Al₃Zr (101) [I4/mmm], outer planes as cut: Al/Al/Zr/Al at depths of 0.0/0.5/1.0/1.5 Å, axes: 4.0 × 4.0 × 17.3 Å; r2SCAN+rVV10//rev-vdW-DF2 (remark: not checked against measurements); surface energy per unit area (at mid-range chemical potentials): 1.92 J/m2
α-quartz SiO₂, defect pair of C on the Si site and Sn on the Si site, charge +1, spin 1/2, about C1 symmetry, nucleus: C with 3 O at 1.26 to 1.29 Å, part of the defect, 2.53 Å from the atom with the most spin; HSE06; isotropic ¹³C hyperfine coupling constant: 0.08 MHz; dipolar ¹³C hyperfine coupling constant T (A∥ = a_iso + 2T): 1.00 MHz; ∫(ρ↑ − ρ↓) dV over the atom's Voronoi cell: -0.001 electrons
native copper oxide modeled as Cu₂O(100) with 5.6 bridging OH nm⁻², MoF6 adsorbed, A = 1.43 nm² per cell; rev-vdW-DF2//r2SCAN+rVV10 (remark: not checked against measurements; a structure isn't fully relaxed; an electron probably moves on adsorption; the adsorbed molecule is an ion); non-dissociative adsorption energy (negative if bound): -1.12 eV
N occupying the oxygen site in amorphous 5:1:3 In-Ga-Zn oxide, in place of an O atom that was bonded to two Zn (1.91, 1.98 Å) and two In (2.16, 2.23 Å); HSE06 (relaxed in HSE06) (remark: a learned potential made the glass; not checked against measurements, and a related check on crystals missed; one site in one model); O vacancy filling energy relative to ½N₂ (q = +2 empty, q = -1 filled, EF at the CBM, negative if exothermic): 0.51 eV
normal spinel Al₂MgO₄, C on the O site; HSE06 (remark: the host's gap may be too narrow); charge-state transition level (4+/3+) referenced to the VBM: 2.13 eV; charge-state transition level (4+/3+) under the CBM: 5.05 eV; charge-state transition level (+/0) referenced to the VBM: 2.95 eV; charge-state transition level (+/0) under the CBM: 4.23 eV; charge-state transition level (0/-) referenced to the VBM: 4.08 eV; charge-state transition level (0/-) under the CBM: 3.10 eV
amorphous oxide with a metal composition of In:Ga:Zn = 2:1:1, Zn atom (bonded to 4 O; 3.82 Å from the defect) at interstitial H (charge +1; as a hydroxyl; nearest metals In at 2.6 Å, Ga at 2.6 Å, In at 2.7 Å, Ga at 2.8 Å and In at 2.8 Å); r2SCAN (remark: such values missed their lab check; a learned potential made the glass); ⁶⁷Zn quadrupole coupling constant (C_Q): 24.5 MHz; quadrupole asymmetry parameter η: 0.76
reaction Co(Cp)* → Co(cyclo[CCHCHCHCH])* + H* on Co(0001); harmonic transition-state theory on RPBE//rev-vdW-DF2; log10 kf(200 °C) in s⁻¹: -2.0; log10 kf(300 °C) in s⁻¹: 0.6; log10 kf(400 °C) in s⁻¹: 2.5; log10(k_rev/s⁻¹) at 300 °C, per site at unit coverages: 7.5
polar orthorhombic HfO₂ [Pca2₁], B interstitial, ground-state configuration along the migration path; PBEsol (remark: a rival form or path lies close; not checked against measurements); minimum eigenvalue of the elastic dipole tensor P(q = +3), electron chemical potential at the VBM (positive for a defect that expands the host): 1.2 eV; intermediate principal component of the defect elastic dipole in charge state +3, Fermi energy at the valence-band maximum, positive for a defect that expands the host: 13.1 eV; highest principal component of the elastic dipole tensor, P_max (charge state +3, Fermi level at the valence band maximum, positive for expansion of the host): 18.3 eV
isolated neutral Ne–Br diatomic system, b = 0 trajectory on the lowest electronic state found, as a function of relative translational energy; scalar-relativistic ωB97M-V (remark: not checked against measurements); internuclear separation at closest approach for E = 1 eV: 2.072 Å; internuclear separation at closest approach for E = 3 eV: 1.785 Å; internuclear separation at closest approach for E = 10 eV: 1.452 Å; internuclear separation at closest approach for E = 30 eV: 1.149 Å; internuclear separation at closest approach for E = 100 eV: 0.880 Å; internuclear separation at closest approach for E = 300 eV: 0.667 Å
N₂ on the (321) surface of molybdenum; optB88-vdW//rev-vdW-DF2 (remark: the same calculation in rev-vdW-DF2 missed its lab check on binding energies); harmonic Gibbs free energy of adsorption at 10 Pa and 200 °C: -0.59 eV; harmonic Gibbs free energy of adsorption at 10 Pa and 300 °C: -0.34 eV; harmonic Gibbs free energy of adsorption at 10 Pa and 400 °C: -0.08 eV
SrZrO₃ (perovskite), film orientation: (001), biaxial strain: -3%, space group: P21/m, axes: pseudocubic with a ≤ b, single domain, fixed strain, 0 K; LDA (remark: not checked against measurements); static relative permittivity εr (lowest principal value): 23.5; second-largest principal static dielectric constant: 28.5; largest principal component of the total (electronic + ionic) static dielectric tensor: 50.3
the reaction (Cp)* → cyclo[CCHCHCHCH]* + H* on Ru(10-15); RPBE//rev-vdW-DF2 (remark: not checked against measurements); ΔE_rxn (species adsorbed separately): -0.02 eV
amorphous Ta₂O₅ slab bearing 4.7 OH per square nanometer of surface, band of the O-H stretch of OH bonded to two Ta (the higher in wavenumber of 2 such; one mode per cell), in-plane cell area of 1.3 nm²; rev-vdW-DF2 (remark: such values missed their lab check in r2SCAN+rVV10; one small patch, and a learned potential made the glass); wave number (harmonic): 3684 cm^-1
bare NiSi(010), in the setting Pnma, whose b is the shortest axis, inhibitor layer of butanethiol (bound by BuSH → C4H9S* + H*), 1.13 nm² cell, 0.9 molecules per nm²; r2SCAN+rVV10 (remark: the slab has a lower form); surface work function: 4.19 eV
amorphous Al2O3 with 7.2 OH per nm², reaction O-[C5H15N2Si]* + MoO2Cl2 → O-MoO2Cl* + [C5H15N2Si]Cl at a full inhibitor layer of tris(dimethylamino)(methyl)silane (bound by SiMe(NMe2)3 + H* → SiC5H15N2* + C2H7N; 1.8 per nm²), less one molecule per cell,, 1.11 nm² cell, gas at 10 Pa; transition-state theory on optB88-vdW//r2SCAN+rVV10 (remark: not checked against measurements; an unconfirmed saddle; one patch of a glass that a learned potential made; the slab has a lower form; with estimated vibrations); log10 of the rate constant from the adsorbed state in s⁻¹ at 400 °C: 4.6
W(110) (clean surface), reaction AlEt3 → AlEt2* + Et* (AlEt3 = triethylaluminium) at a full inhibitor layer of aniline (bound by aniline → C6H6N* + ½ H2; 2.0 per nm²), 1.48 nm² supercell, gas pressure 10 Pa; transition-state theory on r2SCAN+rVV10 (remark: not checked against measurements; with estimated vibrations); Arrhenius Ea of the reaction from the adsorbed state at 250 °C: 0.43 eV; log10 of the prefactor of the reaction from the adsorbed state in s⁻¹ at 250 °C: 13.0; log10 of the rate constant from the adsorbed state in s⁻¹ at 250 °C: 8.9; log10 of the backward rate constant (s⁻¹) at 250 °C: 1.2; base-10 logarithm of the reactive sticking coefficient, 250 °C: 0.0
the gas-phase ligand exchange MoO2I2 + SiH(CH3)3 → MoH(O)2I + SiI(CH3)3; ωB97X-D3(BJ); Δ‡S at 298 K and 1 bar (singlet PES, referenced to separated reactants): -172.4 J/(mol K); ΔE_ZPE (singlet TS minus separated reactants): 2.5 kJ/mol
gas-phase dissociative ionization e⁻ + GeCl2(thf) → GeCl(thf)⁺ + Cl + 2 e⁻, thf: tetrahydrofuran; PBE0-D3(BJ)//ωB97X-D3(BJ) (remark: not checked against measurements); thermochemical threshold at 0 K: 10.06 eV
gas-phase dissociative ionization e⁻ + GeCl3(NMe2) → GeCl3 + NMe2⁺ + 2 e⁻; PBE0-D3(BJ)//ωB97X-D3(BJ) (remark: not checked against measurements; a ground state's spin is unsure; the ion is taken intact, though it has a lower isomer); thermochemical threshold at 0 K: 11.59 eV
Si_ad on Si-terminated C49-HfSi₂(021), unreconstructed; RPBE (remark: not checked against measurements; another, rearranged cut of this plane is lower; this ideal face wouldn't be stable in equilibrium); effective formation energy at 300 °C relative to the stoichiometric bulk crystal: -0.39 eV
dissociation of GeCl₃⁻ into GeCl₂ and Cl⁻ in the gas phase; ωB97M-V//ωB97X-D3(BJ) (remark: not checked against measurements); dissociation energy (T = 0 K): 2.17 eV
amorphous oxide with a metal composition of In:Ga:Zn = 1:1:2, Zn atom (neighbours O at 1.87, 1.88 and 1.91 Å; nearest metal Zn at 2.89 Å; 2.07 Å from the defect) at an O vacancy (charge +1; the missing O was bonded to 1 Ga and 2 Zn; nearest metals Ga at 1.9 Å, Zn at 2.1 Å, Zn at 2.5 Å, Zn at 3.2 Å and Ga at 3.3 Å); LAK on r2SCAN geometries (remark: a learned potential made the glass; this form is never the stable one in HSE06); atomic s spin population ρs in the PAW sphere: 0.004 electrons; spin-up minus spin-down p occupancy of the atom's PAW sphere: 0.013 electrons; d component of the site-projected spin magnetisation (PAW sphere): 0.013 electrons
the gas-phase dissociation Mo(MeCp)(CO)(NO)⁺ → Mo(MeCp)(CO)⁺ + NO; ωB97M-V//ωB97X-D3(BJ) (remark: not checked against measurements; far from the other functionals; the double hybrid and the other functionals disagree); dissociation energy (T = 0 K): 2.32 eV
BO adsorbed on the (101̄2) facet of NbSi₂ with Si as the terminating layer; r2SCAN+rVV10//rev-vdW-DF2 (remark: the same calculation in rev-vdW-DF2 missed its lab check); energy of formation from BH₃(g), H₂O(g) and H₂(g): -1.89 eV